## complex of one nitrogen vacancy and 2 fluorine atoms near the interface of Si3N4 on the polar surfaces of Al0.25Ga0.75N, in Al0.25Ga0.75N, 1.4 Å from the metal-polar Al0.25Ga0.75N(0001)/Si3N4 interface (no. 1)
r2SCAN meta-GGA results
remark: one site in one model; one charge is only metastable; the same calculation in HSE06 missed its lab check
thermodynamic charge-state transition energy (+1/0) from the valence band top of Al0.25Ga0.75N: 2.92 eV

## an O vacancy near the interface of SiO2 on the polar faces of Al0.25Ga0.75N, 1.4 Å into the amorphous SiO2 from interface 1, the metal face, (0001), of Al0.25Ga0.75N against SiO2, at a site bonded to 1 Ga + 2 Si
HISS results
remark: one site in one model; includes a wider rearrangement of the stack; not converged with the cell's size; the same calculation in HSE06 missed its lab check
thermodynamic charge-state transition energy (+2/0) from the valence band top of Al0.25Ga0.75N: 3.32 eV
thermodynamic charge-state transition energy (0/-2) from the valence band top of Al0.25Ga0.75N: 3.90 eV